Crystal  Symmetry  System  Method  Remark  Work function φ [eV]
BaCa2Zn2Ga2  R-3m  (11-20) surface, 11.4 Å film  DFT (PBEsol)  -  3.22
(112̄0)-oriented Pd₂Te₃ surface  R3̄m  6.0 Å thin film  DFT (PBEsol)  -  4.74
(101̄0)-oriented Zr₃Ni₄Si₂ surface  P6̄2m  10.9 Å thin film  r2SCAN meta-GGA  -  3.81
Sc2Pt2Ga3Al  Cm  (010) surface, 10.5 Å film  v2-sregTM  -  4.44
Ir4Cu  I4/m  (101) surface, 9.6 Å film  DFT (PBEsol)  -  4.95
(100)-oriented Ga₂Al₃O₈ surface  C2/m  13.5 Å thin film  r2SCAN meta-GGA  -  7.08
Y3Cu2  Cmmm  (100) surface, 4.4 Å film  HSE06 hybrid DFT  -  2.95
(110)-oriented HfTiAuCu surface  P4mm  6.9 Å thin film  HSE06 hybrid DFT  -  4.40
Np2Ni2In  P4/mbm  (100) surface, 10.5 Å film  rVV10  not the ground state  3.45
ScTiGe₄  -  (010) film, ≈9-Å-thick layer with the outermost Sc substituted by La, indices in the ordered crystal's lattice basis  DFT (PBEsol)  -  3.84
(100)-oriented Ta₅Mo₂ surface  I4/mmm  8.1 Å thin film  DFT (PBEsol)  -  3.94
Mo2Ru3Ni  P-6m2  (11-20) surface, 8.2 Å film  HSE06 hybrid DFT  doubtful  4.11
(010)-oriented Y₆CSe₃S₂ surface  C2/m  17.4 Å thin film  DFT (PBEsol)  -  2.86
Sc3PdO  I4/mcm  (100) surface, 12.1 Å film  HSE06 hybrid DFT  -  2.92
(110)-oriented YRuRhSn surface  F4̄3m  6.9 Å thin film  DFT-LDA  -  3.72
(311)-oriented Ni₃Si surface  Pm3̄m  5.2 Å thin film  DFT-LDA  -  4.81
(101̄0)-oriented U₂Co₃Si surface  P6₃/mmc  8.7 Å thin film  DFT (PBEsol)  -  3.54
(010)-oriented TiNb₂Mo₃ surface  Amm2  6.8 Å thin film  AM05  -  4.25
(0001)-oriented Pd₂Se₃ surface  R3̄c  10.9 Å thin film  r2SCAN meta-GGA  -  5.33
(101)-oriented Mg₄GaSn surface  P4/mmm  7.6 Å thin film  r2SCAN meta-GGA  -  3.84
(100)-oriented BaSr₄Ca₈ surface  C2/m  18.9 Å thin film  DFT (PBEsol)  -  2.69
(0001)-oriented Sc₄Ir₂Rh surface  R3̄m  21.9 Å thin film  r2SCAN+D3(BJ)-ATM+SOC  -  2.83
AuSnAs  -  (11-20) film, ≈8-Å-thick layer with the outermost Au substituted by Hg, indices in the ordered crystal's lattice basis  r2SCAN meta-GGA  -  4.22
Ti5Ni3  P4/mmm  (110) surface, 6.3 Å film  r2SCAN meta-GGA  -  3.89
W3Mo2Ni  Amm2  (010) surface, 8.1 Å film  HISS  -  4.09
(100)-oriented HfRhPtIn surface  I4̄m2  8.4 Å thin film  HSE06 hybrid DFT  -  4.30
(100)-oriented Ni₄Cu₃ surface  I4/mmm  4.9 Å thin film  HSE06 hybrid DFT  doubtful  4.07
(101̄0)-oriented Zr₆ZnSb₂ surface  P6̄2m  6.6 Å thin film  r2SCAN meta-GGA  -  3.68
(110)-oriented RhNiCuZn surface  F4̄3m  8.2 Å thin film  DFT-LDA  -  5.16
(110)-oriented LaYAg₂ surface  P4/mmm  7.7 Å thin film  r2SCAN meta-GGA  -  3.10
(001)-oriented Nb₂Ni₇ surface  C2/m  17.6 Å thin film  r2SCAN meta-GGA  -  5.08
(010)-oriented Sc₃In₂Te₆ surface  C2/m  12.3 Å thin film  r2SCAN meta-GGA  -  5.11